{"compound": "tetragonal CSi4", "space_group": "#141", "method": "HSEsol", "calculated band gap [eV]": 0.00, "measured": "Si0.8C0.2 (alloy, amorphous): band gap = 2.0 eV (film, plasma-deposited from SiH4 and C2H4)"}
{"compound": "rhombohedral Zn4Co3", "space_group": "#166", "method": "SevenNet-l3i5 (machine-learned potential)", "remark": "doubtful: the cells may differ in a second way, such as a distortion that only some of them made, so their differences needn't come from the stated change", "formation energy [eV/atom]": -0.01}
{"compound": "tetragonal ZnPd2Ni4Nb", "space_group": "#115", "method": "MGGAC", "density of states within about 0.2 eV of the Fermi level [states/eV per atom]": 0.691}
{"compound": "rhombohedral HgCo2RhSc4", "space_group": "#166", "method": "r²SCAN", "magnetic moment [μB/atom]": 0.26}
{"compound": "monoclinic Mn2NbTe6", "space_group": "#12", "method": "r2SCAN+rVV10", "remark": "doubtful: it relaxed to a cell whose proportions differ from the given one's by over 8%", "density of states within about 0.2 eV of the Fermi level [states/eV per atom]": 0.446, "spin polarisation near the Fermi level [%]": 68.19, "shear modulus (Hill average) [GPa]": 15.74, "Young's modulus (Hill average) [GPa]": 40.80, "largest spin moment on one atom [μB]": 3.815, "Poisson's ratio (Hill average)": 0.296}
{"compound": "orthorhombic NiIrMnTa", "space_group": "#47", "method": "GGA-PBEsol", "density [g/cm³]": 15.33, "mean distance to the nearest neighbour [Å]": 2.636, "lattice constant a [Å]": 3.721, "lattice constant b [Å]": 3.734, "lattice constant c [Å]": 3.794, "mean distance from the Ta site to its 12 nearest neighbours [Å]": 2.652}
{"compound": "Cd3PCl3", "space_group": "Pm", "system": "on the lattice of Cd3AsCl3", "method": "r²SCAN", "mean distance to the nearest neighbour [Å]": 2.537, "mean distance from the P site to its 4 nearest neighbours [Å]": 2.487}
{"compound": "trigonal MoW5N6", "space_group": "#156", "method": "GGA-PBEsol", "density of states within about 0.4 eV of the Fermi level [states/eV per atom]": 0.662}
{"compound": "CrN", "space_group": "P63/mmc", "system": "-3% uniaxial strain along [1-100]", "method": "r²SCAN", "mean transverse strain [%]": 0.650}
{"compound": "monoclinic AlScLu2O6", "space_group": "#12", "method": "SCAN", "hole mass (harmonic mean over directions) [m_e]": 1.258}
{"compound": "NiO", "system": "ultrathin sheet", "method": "GGA-PBEsol", "work function [eV]": 4.96}
{"compound": "trigonal Pt2Si3", "space_group": "#164", "method": "MGGAC", "density of states within about 0.2 eV of the Fermi level [states/eV per atom]": 0.391}
{"compound": "cubic ZrPbS3", "space_group": "#221", "method": "GGA-PBEsol", "extinction coefficient at 193 nm": 1.382, "birefringence (extraordinary less ordinary index)": 0.000}
{"compound": "Mn5Rh", "space_group": "Cmmm", "method": "MACE-MPA-0 (machine-learned potential)", "volume [Å³/atom]": 12.0}
{"compound": "orthorhombic Sn2Hf", "space_group": "#63", "method": "v2-sregTM", "remark": "doubtful", "density of states within about 0.2 eV of the Fermi level [states/eV per atom]": 0.352}
{"compound": "tetragonal BiGd2O2", "space_group": "#139", "system": "(001) in-plane biaxial strain of +2%, no out-of-plane cell relaxation", "method": "GGA-PBEsol", "mean distance to the nearest neighbour [Å]": 2.529, "shortest distance from O to its first shell of neighbours [Å]": 2.262, "longest distance from O to its first shell of neighbours [Å]": 2.262}